Crystal  Symmetry  Case  Theory  Remark  Transverse orbital magnetoresistance Δρ/ρ (averaged over three axes, with field times mean free path at 100 T nm) [%]  Transverse orbital magnetoresistance Δρ/ρ (averaged over three axes, with field times mean free path at 1000 T nm) [%]  Longitudinal orbital magnetoresistance Δρ/ρ (averaged over three axes, with field times mean free path at 100 T nm) [%]  Longitudinal orbital magnetoresistance Δρ/ρ (averaged over three axes, with field times mean free path at 1000 T nm) [%]
LuNiGa4  Cmcm  r2SCAN structure, axes a < c < b  HSE06 + Boltzmann transport with a constant mean free path  not checked against measurements  2.7  56  1.6  26
Al2NiY  Cmcm  r2SCAN-optimized geometry with lattice parameters a < c < b  PBEsol + Boltzmann transport with a constant mean free path  not checked against measurements  0.92  24  0.32  7.5
In4NiLa  Cmcm  r2SCAN-optimized geometry with lattice parameters a < c < b  r2SCAN + SOC + Boltzmann transport with a constant mean free path  not checked against measurements  3.6  70  1.4  19
ZnZr2  I4/mmm  r²SCAN geometry  PBEsol + Boltzmann transport with a constant mean free path  not checked against measurements; the lattice has imaginary phonons at 295 K in one or more functionals  0.82  37  0.45  18
PdTl2  I4/mcm  r2SCAN structure  r2SCAN + Boltzmann transport with a constant mean free path  not checked against measurements  3.0  87  1.4  27
NiTaB2  Pnma  geometry optimized at the r²SCAN level, axis convention b < a < c  r2SCAN + Boltzmann transport with a constant mean free path  not checked against measurements  1.9  37  0.68  14
Nb3Se4  P63/m  r2SCAN structure  r2SCAN + Boltzmann transport with a constant mean free path  not checked against measurements  1.5  56  0.82  28
ZnIr2B2  I4/mmm  r²SCAN geometry  PBEsol + Boltzmann transport with a constant mean free path  not checked against measurements  3.2  93  1.5  20
Zr3O  P6322  r²SCAN geometry  r2SCAN + Boltzmann transport with a constant mean free path  not checked against measurements  1.1  24  0.56  10
zirconium(I) bromide (ZrBr)  R-3m  r²SCAN geometry  PBEsol + Boltzmann transport with a constant mean free path  not checked against measurements; without dispersion, so weakly bound layers or chains may lie too far apart; its Fermi surface is small, so slight doping could change this greatly; it has a gap, or nearly one, in some functional, so may be no metal  1.8  95  0.76  8.1
Chevrel-phase Mo6AgS8  -  r²SCAN geometry  r2SCAN + Boltzmann transport with a constant mean free path  not checked against measurements  2.4  48  1.5  27
TaBaSe3  P63/mmc  r²SCAN geometry  r2SCAN + SOC + Boltzmann transport with a constant mean free path  not checked against measurements; without dispersion, so weakly bound layers or chains may lie too far apart  1.4  36  0.17  4.4